Simulation summary

At the DFT-r2SCAN level, the 24 Ga atoms in amorphous ternary oxide containing indium and gallium in a mole ratio of 2 to 1 (quenched, defect-free, sample ID 3) (remark: such values missed their lab check; a learned potential made the glass) shows a mean size of the quadrupole coupling C_Q of ⁷¹Ga (over all) of 18.8 MHz, a mean size of the quadrupole coupling C_Q of ⁷¹Ga (over the 12 bonded to 4 O) of 18.3 MHz and a mean size of the quadrupole coupling C_Q of ⁷¹Ga (over the 10 bonded to 5 O) of 20.9 MHz.
At the DFT-r2SCAN level, the 48 Ga atoms in amorphous indium gallium zinc oxide with an atomic ratio of In:Ga:Zn = 1:4:1 (quenched, defect-free, sample ID 3) (remark: such values missed their lab check; a learned potential made the glass) shows a mean size of the quadrupole coupling C_Q of ⁷¹Ga (over all) of 15.8 MHz, a mean size of the quadrupole coupling C_Q of ⁷¹Ga (over the 31 bonded to 4 O) of 16.7 MHz and a mean size of the quadrupole coupling C_Q of ⁷¹Ga (over the 16 bonded to 5 O) of 14.5 MHz.
According to DFT-r2SCAN, the 36 Ga atoms in amorphous indium gallium zinc oxide with an atomic ratio of In:Ga:Zn = 1:2:1 (quenched, defect-free, sample ID 6) (remark: such values missed their lab check; a learned potential made the glass) has a mean size of the quadrupole coupling C_Q of ⁷¹Ga (over all) of 17.6 MHz, a mean size of the quadrupole coupling C_Q of ⁷¹Ga (over the 30 bonded to 4 O) of 17.8 MHz and a mean size of the quadrupole coupling C_Q of ⁷¹Ga (over the 6 bonded to 5 O) of 16.9 MHz.
At the DFT-r2SCAN level, the 6 Ga atoms in amorphous indium gallium zinc oxide with an atomic ratio of In:Ga:Zn = 10:1:1 (quenched, defect-free, sample ID 5) (remark: such values missed their lab check; a learned potential made the glass) shows a mean size of the quadrupole coupling C_Q of ⁷¹Ga (over all) of 16.3 MHz and a mean size of the quadrupole coupling C_Q of ⁷¹Ga (over the 5 bonded to 4 O) of 16.1 MHz.